compound & theory & remark & result \\
\hline
In0.4375Ga0.5625As0.9375Sb0.0625/Al0.75Ga0.25As0.1875Sb0.8125 on InP(001) & HSE06 with spin–orbit coupling & - & conduction band offset (Al0.75Ga0.25As0.1875Sb0.8125 relative to In0.4375Ga0.5625As0.9375Sb0.0625) 0.924 eV; valence band offset (In0.4375Ga0.5625As0.9375Sb0.0625 relative to Al0.75Ga0.25As0.1875Sb0.8125) -0.279 eV; theoretical band gap Eg of In0.4375Ga0.5625As0.9375Sb0.0625 0.539 eV; theoretical band gap Eg of Al0.75Ga0.25As0.1875Sb0.8125 1.18 eV \\
In0.9375Ga0.0625As/AlAs0.375Sb0.625 on AlAs0.375Sb0.625(001) & HSE06 with spin–orbit coupling & - & conduction band offset (AlAs0.375Sb0.625 relative to In0.9375Ga0.0625As) 1.14 eV; valence band offset (In0.9375Ga0.0625As relative to AlAs0.375Sb0.625) 0.0136 eV; theoretical band gap Eg of In0.9375Ga0.0625As 0.334 eV; theoretical band gap Eg of AlAs0.375Sb0.625 1.49 eV \\
Si0.71875Ge0.28125/Si on Si0.875Ge0.125(001) & HSE06 with spin–orbit coupling & - & conduction band offset (Si relative to Si0.71875Ge0.28125) -0.167 eV; valence band offset (Si0.71875Ge0.28125 relative to Si) 0.239 eV; theoretical band gap Eg of Si0.71875Ge0.28125 0.975 eV; theoretical band gap Eg of Si 1.05 eV \\
InxGa1−xN (x = 0.25)/AlxGa1−xN (x = 0.125) heterostructure, strained to GaN (0001) & HSE06 with spin–orbit coupling & - & conduction band offset (Al0.125Ga0.875N relative to In0.25Ga0.75N) 0.798 eV; theoretical band gap Eg of In0.25Ga0.75N 2.30 eV; theoretical band gap Eg of Al0.125Ga0.875N 3.47 eV \\
PbTiO3/NaTaxSb1−xO3 (x = 0.5) heterostructure, strained to CaTiO3 (001) & a dielectric-dependent hybrid with spin–orbit coupling & this method failed a lab check: barrier for electrons & conduction band offset (NaTa0.5Sb0.5O3 relative to PbTiO3) 1.26 eV \\
In0.5625Al0.125Ga0.3125As/In0.5Al0.5As0.75P0.25 on InP(001) & HSE06 with spin–orbit coupling & - & conduction band offset (In0.5Al0.5As0.75P0.25 relative to In0.5625Al0.125Ga0.3125As) 0.542 eV; valence band offset (In0.5625Al0.125Ga0.3125As relative to In0.5Al0.5As0.75P0.25) 0.276 eV; theoretical band gap Eg of In0.5625Al0.125Ga0.3125As 0.771 eV; theoretical band gap Eg of In0.5Al0.5As0.75P0.25 1.59 eV \\
InAs1−xPx (x = 0.8125)/In0.875Al0.125As0.625P0.375 heterostructure, strained to InP (001) & HSE06 with spin–orbit coupling & - & conduction band offset (In0.875Al0.125As0.625P0.375 relative to InAs0.1875P0.8125) -0.0351 eV; valence band offset (InAs0.1875P0.8125 relative to In0.875Al0.125As0.625P0.375) -0.168 eV; theoretical band gap Eg of InAs0.1875P0.8125 1.17 eV; theoretical band gap Eg of In0.875Al0.125As0.625P0.375 0.963 eV \\
GaSb/InxAl1−xAs (x = 0.5625) heterostructure, strained to In0.5625Ga0.4375As (001) & HSE06 with spin–orbit coupling & - & conduction band offset (In0.5625Al0.4375As relative to GaSb) -0.459 eV; valence band offset (GaSb relative to In0.5625Al0.4375As) 1.09 eV; theoretical band gap Eg of GaSb 0.655 eV; theoretical band gap Eg of In0.5625Al0.4375As 1.29 eV \\
In0.5Al0.1875Ga0.3125As/In0.75Ga0.25As0.125P0.875 on InP(001) & HSE06 with spin–orbit coupling & - & conduction band offset (In0.75Ga0.25As0.125P0.875 relative to In0.5Al0.1875Ga0.3125As) 0.0954 eV; valence band offset (In0.5Al0.1875Ga0.3125As relative to In0.75Ga0.25As0.125P0.875) 0.204 eV; theoretical band gap Eg of In0.5Al0.1875Ga0.3125As 0.931 eV; theoretical band gap Eg of In0.75Ga0.25As0.125P0.875 1.23 eV \\
In0.25Ga0.75As0.125Sb0.875/In0.25Al0.75As0.3125Sb0.6875 on GaSb(001) & HSE06 with spin–orbit coupling & - & conduction band offset (In0.25Al0.75As0.3125Sb0.6875 relative to In0.25Ga0.75As0.125Sb0.875) 0.602 eV; valence band offset (In0.25Ga0.75As0.125Sb0.875 relative to In0.25Al0.75As0.3125Sb0.6875) 0.455 eV; theoretical band gap Eg of In0.25Ga0.75As0.125Sb0.875 0.361 eV; theoretical band gap Eg of In0.25Al0.75As0.3125Sb0.6875 1.42 eV \\
InxGa1−xN (x = 0.0625)/AlN heterostructure, strained to Al0.875Ga0.125N (0001) & HSE06 with spin–orbit coupling & - & conduction band offset (AlN relative to In0.0625Ga0.9375N) 1.63 eV; theoretical band gap Eg of In0.0625Ga0.9375N 3.00 eV; theoretical band gap Eg of AlN 5.57 eV \\
CdTe/ZnxMg1−xTe (x = 0.25) heterostructure, strained to CdTe (110) & HSE06 with spin–orbit coupling & - & conduction band offset (Zn0.25Mg0.75Te relative to CdTe) 0.691 eV; valence band offset (CdTe relative to Zn0.25Mg0.75Te) 0.424 eV; theoretical band gap Eg of CdTe 1.27 eV; theoretical band gap Eg of Zn0.25Mg0.75Te 2.38 eV \\